We ran DD-RSH-CAM on C on the Se site (C$_\text{Se}$) in MgZnSe$_{2}$ in P$\bar{4}$m2, No. 115 (ordered alloy) (remark: this charge state isn't settled) and found that its distance from the C atom to its nearest neighbour, Se (charge +4) is 1.81 Å, its displacement of the C atom from the lattice site (charge +4) is 2.50 Å, its distance from the C atom to its nearest neighbour, Se (charge +3) is 1.92 Å, its displacement of the C atom from the lattice site (charge +3) is 2.40 Å, its distance from the C atom to its nearest neighbour, Se (charge +2) is 1.86 Å and its displacement of the C atom from the lattice site (charge +2) is 1.42 Å.